r2SCAN predicts that a free-standing 1.12 nm thick (111) film of RuAl (Pm-3m) (13 atomic layers, both faces Al-terminated, with 6.5 H atoms/nm² adsorbed in an ordered layer on the top face) has an optimized spacing between layers 1 and 2, counted from the top surface of 0.694 Å, an optimized spacing between layers 2 and 3, counted from the top surface of 0.965 Å and an optimized spacing between layers 3 and 4, counted from the top surface of 0.841 Å.
ωB97X-D3(BJ) predicts that gaseous LaCp3 (name: tris(cyclopentadienyl)lanthanum) has a Hirshfeld partial charge on lanthanum of 0.63 e and a net charge on each Cp ligand from Hirshfeld population analysis of -0.21 e.
ωB97X-D3(BJ) predicts that gaseous CH2FCN (name: fluoroacetonitrile) has a Hirshfeld partial charge on fluorine of -0.09 e, a Hirshfeld charge of the CH2 group of 0.23 e, a Hirshfeld partial atomic charge on the carbon without a bonded hydrogen neighbour of 0.07 e and a Hirshfeld partial charge on nitrogen of -0.21 e.
HSE06-D3(BJ)//r²SCAN+rVV10 predicts that the etch step (*Si)2SiF2 + HF(g) + HF(g) → (*Si)SiF3 + *SiH + HF(g) (HF breaking the Si-Si back bond, with a second HF as the proton's relay; once the site has reacted with 1 HF) on Si(100)-(2×1):H with one H on each dimer atom (periodic surface cell, 1.18 nm² in area) (remark: not checked against measurements; other bonds change too) has a net reaction energy including product desorption, relative to the separated reactants of -1.06 eV, a reaction energy with products still adsorbed, relative to the separated reactants of -1.28 eV and an E_des(product) of 0.22 eV.